Task: estimate the PET-MAD-S 1.6 (machine-learned potential) result for La2AlSi2 [Immm].
Answer: lowest zone-center optical phonon frequency (negative if imaginary) 96.52 cm⁻¹

Q: What does r2SCAN give for Mg2Pd2Al [Immm] (under uniaxial strain of +1% in the [001] direction)?
A: The lowest zone-center optical phonon frequency (negative if imaginary) is 83.66 cm⁻¹.